[r2SCAN] tetragonal RbSnTe2 (No. 140): average volume per atom = 37.6 Å^3/atom
[PBEsol] monoclinic ordered Y2Co2In0.5Ga0.5 (No. 5), ferromagnetic order: average volume per atom = 18.4 Å^3/atom
[PBEsol] GaAlP2 (P3m1): average volume per atom = 20.3 Å^3/atom
[r2SCAN] Ti3Ta2NbGe4 (Amm2), +1% biaxial strain in the (001) plane: average volume per atom = 16.4 Å^3/atom
[r2SCAN] orthorhombic V2MoSn (No. 40), -1.5% biaxial strain parallel to (010): average volume per atom = 15.3 Å^3/atom
[PET-OMat-S (machine-learned potential)] CsCl-type cobalt monosilicide, -0.5% uniaxial strain parallel to [111]: average volume per atom = 10.8 Å^3/atom
[rVV10] orthorhombic CH3SnNO (No. 62): average volume per atom = 13.6 Å^3/atom
[r²SCAN+D3(BJ)] C10H6As4O4 (Fmmm), -2.4% biaxial strain in the (001) plane: average volume per atom = 14.1 Å^3/atom